First-principles data

compound & space group & system & method & theoretical bandgap [eV] \\
\hline
ThCI & C2/m & - & DFT-HSE06 & 0.00 \\
YbReB4 & Cmmm & - & DFT-r2SCAN & 0.00 \\
CsMnFeN$_2$ & Cmme & - & DFT-r2SCAN & 0.73 \\
YPtCl$_7$ & R3 & - & DFT-HSE06 & 2.76 \\
Cs$_3$AgTe$_2$ & R-3c & - & DFT-HSE06 & 2.65 \\
Be$_7$Se$_4$S$_3$ & P6$_3$ & - & DD-RSH-CAM with spin-orbit coupling & 4.59 \\
K$_2$Fe$_5$O$_{10}$ & R3 & - & r2SCAN+U & 0.00 \\
V$_5$Ge$_2$Si & I4/mcm & spin-unpolarized & DFT-r2SCAN & 0.00 \\
(H$_3$O)$_2$Ca(SO$_4$)$_2$ & P-1 & - & an optimally tuned hybrid & 10.20 \\
YbBi2O4Br & P4/mmm & - & DFT-r2SCAN & 0.88 \\
YSI & Pmmn & - & DFT-HSE06 & 3.52 \\
Ta$_2$VB$_4$C & P6$_3$/mmc & - & DFT-r2SCAN & 0.00 \\